First-principles data

Calculations on Mn6ZnSnN2 (P4/mmm) (+2% uniaxial strain along [100]) with PBEsol+DMFT yield a largest persistent d-electron local moment in the paramagnet of 3.202 μ_B and a maximum equal-time d-shell moment of 3.438 μ_B.